With DFT-r2SCAN, we obtain for Ni4TlYb (F-43m, No. 216) an imaginary dielectric function ε2 (interband only) at 0.5 eV of 86, an imaginary dielectric function ε2 (interband only) at 0.75 eV of 68, an imaginary dielectric function ε2 (interband only) at 1 eV of 41, an imaginary dielectric function ε2 (interband only) at 1.25 eV of 44, an imaginary dielectric function ε2 (interband only) at 1.5 eV of 32 and an imaginary dielectric function ε2 (interband only) at 2 eV of 15.
Calculations on CaLa4S5 (I4/m, No. 87) with r²SCAN+rVV10 yield an imaginary dielectric function ε2 (interband only) at 3 eV of 1.8 and an imaginary dielectric function ε2 (interband only) at 5 eV of 3.5.
With DFT-r2SCAN, we obtain for Rh2CrSi (I4/mmm) an imaginary dielectric function ε2 (interband only) at 0.5 eV of 18, an imaginary dielectric function ε2 (interband only) at 0.75 eV of 9.6, an imaginary dielectric function ε2 (interband only) at 1 eV of 10, an imaginary dielectric function ε2 (interband only) at 1.25 eV of 28, an imaginary dielectric function ε2 (interband only) at 1.5 eV of 38 and an imaginary dielectric function ε2 (interband only) at 2 eV of 39.
With DFT-r2SCAN, we obtain for Ga2Pd2PtRh (Pmc2_1, No. 26) an imaginary dielectric function ε2 (interband only) at 3 eV of 11 and an imaginary dielectric function ε2 (interband only) at 5 eV of 6.9.
With DFT-r2SCAN, we obtain for Al2Ir3Mg (P4/mmm, No. 123) an imaginary dielectric function ε2 (interband only) at 3 eV of 11 and an imaginary dielectric function ε2 (interband only) at 5 eV of 6.9.
With DFT-r2SCAN, we obtain for Ca2ZnBiN (P4/mmm) an imaginary dielectric function ε2 (interband only) at 0.5 eV of 21, an imaginary dielectric function ε2 (interband only) at 0.75 eV of 9.1, an imaginary dielectric function ε2 (interband only) at 1 eV of 5.4, an imaginary dielectric function ε2 (interband only) at 1.25 eV of 4.3, an imaginary dielectric function ε2 (interband only) at 1.5 eV of 4.0 and an imaginary dielectric function ε2 (interband only) at 2 eV of 7.6.
Calculations on Ge4InLa2Pd3 (P-4m2, No. 115) with DFT-r2SCAN yield an imaginary dielectric function ε2 (interband only) at 3 eV of 13 and an imaginary dielectric function ε2 (interband only) at 5 eV of 8.0.
Calculations on Ca3Ga4Ge2 (C2/m, No. 12) with DFT-r2SCAN yield an imaginary dielectric function ε2 (interband only) at 3 eV of 16 and an imaginary dielectric function ε2 (interband only) at 5 eV of 6.9.
With DFT-r2SCAN, we obtain for Au3Mg2Rh (Pm, No. 6) an imaginary dielectric function ε2 (interband only) at 0.5 eV of 85, an imaginary dielectric function ε2 (interband only) at 0.75 eV of 38, an imaginary dielectric function ε2 (interband only) at 1 eV of 22, an imaginary dielectric function ε2 (interband only) at 1.25 eV of 21, an imaginary dielectric function ε2 (interband only) at 1.5 eV of 21 and an imaginary dielectric function ε2 (interband only) at 2 eV of 19.
Calculations on Ba3Au4Ge2 (C2/m) with DFT-r2SCAN yield an imaginary dielectric function ε2 (interband only) at 3 eV of 3.9 and an imaginary dielectric function ε2 (interband only) at 5 eV of 7.2.
Calculations on Cu3Ge4La2Sc (P-4m2, No. 115) with DFT-r2SCAN yield an imaginary dielectric function ε2 (interband only) at 3 eV of 14 and an imaginary dielectric function ε2 (interband only) at 5 eV of 8.5.
Calculations on NbSbZr3 (C2/m, No. 12) with DFT-r2SCAN yield an imaginary dielectric function ε2 (interband only) at 3 eV of 15 and an imaginary dielectric function ε2 (interband only) at 5 eV of 11.
With DFT-r2SCAN, we obtain for MgTiPt4Zn2 (P4/mmm) an imaginary dielectric function ε2 (interband only) at 3 eV of 17 and an imaginary dielectric function ε2 (interband only) at 5 eV of 9.0.
Calculations on AgSn2 (I4/mcm, No. 140) with DFT-r2SCAN yield an imaginary dielectric function ε2 (interband only) at 0.5 eV of 109, an imaginary dielectric function ε2 (interband only) at 0.75 eV of 106, an imaginary dielectric function ε2 (interband only) at 1 eV of 63, an imaginary dielectric function ε2 (interband only) at 1.25 eV of 39, an imaginary dielectric function ε2 (interband only) at 1.5 eV of 34 and an imaginary dielectric function ε2 (interband only) at 2 eV of 25.
With DFT-r2SCAN, we obtain for BaO12Pd3Rh4 (Im-3, No. 204) an imaginary dielectric function ε2 (interband only) at 0.5 eV of 28, an imaginary dielectric function ε2 (interband only) at 0.75 eV of 10, an imaginary dielectric function ε2 (interband only) at 1 eV of 5.2, an imaginary dielectric function ε2 (interband only) at 1.25 eV of 2.6, an imaginary dielectric function ε2 (interband only) at 1.5 eV of 5.3 and an imaginary dielectric function ε2 (interband only) at 2 eV of 6.4.
With DFT-r2SCAN, we obtain for BaMgRhSi (P4/nmm, No. 129) an imaginary dielectric function ε2 (interband only) at 3 eV of 9.1 and an imaginary dielectric function ε2 (interband only) at 5 eV of 3.9.